optB88-vdW//rev-vdW-DF2 gives the reaction Pt(CH2)(CH3)(CO)2* → Pt(CH3)(CO)2* + CH2* on Si-terminated PtSi(011) (axes b < a < c) (remark: this method puts whole depositions too far uphill) a reaction energy E_rxn, non-interacting separate adsorbates of 0.34 eV.
RPBE//rev-vdW-DF2 gives BBB* dissociation to B2* + B* on the IrAl(110) surface exposing both Al and Ir (remark: not checked against measurements) a reaction energy E_rxn, non-interacting separate adsorbates of 0.35 eV.
PBE0-D3(BJ)//ωB97X-D3(BJ) gives the homogeneous gas reaction in which Al(CH3)2Cl and Si2H6 swap ligands to yield AlH(CH3)2 and SiH3SiH2Cl (remark: not checked against measurements; the saddle lies below the separated products) an enthalpy of activation at 298 K (singlet pathway, from separated reactants) of 65.2 kJ/mol.
DFT-r2SCAN predicts that a Zn atom (neighbours O at 1.97, 1.99, 2.08, 2.11 and 2.27 Å; H at 1.83 Å; nearest metal Zn at 3.12 Å; 1.83 Å from the defect) at interstitial H (charge 0; as H on metal; nearest metals Zn at 1.8 Å, Ga at 2.0 Å, Zn at 2.7 Å, In at 3.1 Å and Ga at 3.1 Å) in a-InGaZnO4 cooled at a rate of 270 × 10¹² K/s (remark: a learned potential made the glass; the structure isn't a minimum in HSE06; this form is never the stable one in HSE06) has an integrated s spin density within the atom's PAW sphere of -0.011 electrons, a p-orbital spin population in the atom's PAW sphere of 0.001 electrons and a nd↑ − nd↓ in the atom's PAW sphere of 0.061 electrons.
HSE06//r2SCAN+rVV10 predicts that the removal of one surface atom as H2O(g) on rearranged form of amorphous Al2O3 with F, after adsorbing 5.4 HF per nm² (1.11 nm² cell) (remark: not checked against measurements; a rebuilt layer, which a real surface needn't reach; an upper bound; one patch of a glass that a learned potential made) has an E_removal (easiest site found, any ligands from the surface) of 0.90 eV.
DFT-HSE06 predicts that interstitial H in a stack of amorphous HfO2 and amorphous SiO2 between TiN(001) electrodes with 1.7 more O per nm² (10.9 Å from the electrode's outer plane at interface 1 (with the amorphous HfO2) and 1.4 Å from the boundary between the oxides, in the amorphous HfO2, 8.6×10¹³ per cm²) (remark: one site in one model; includes a wider rearrangement of the stack; only one void was searched; not checked against measurements) has an E_form (EF = electrode Fermi level, μ referenced to molecular H2) of 0.61 eV.
r2SCAN+rVV10 on r2SCAN geometries predicts that the recoil ejection of Si(OH) from the surface of α-cristobalite SiO2(101) with 4.9 single silanols per nm² (T = 0 K, supercell area 1.63 nm², outward normal recoil of the whole Si(OH) species, with its Si atom 1.59 Å deeper than the topmost atom and 3 Si–O bonds to the surface) (remark: not checked against measurements) has a frozen-geometry removal energy E_rem of neutral Si(OH) of 16.33 eV.
r2SCAN+rVV10 gives t-phase (P42/nmc) ZrO2 with an uncompensated O-vacancy concentration of 3.12% of O sites (no applied stress or strain, modeled with a Zr32O62 cell) a mass density ρ of 6.069 g/cc and an effective IR-active phonon frequency of 214 1/cm.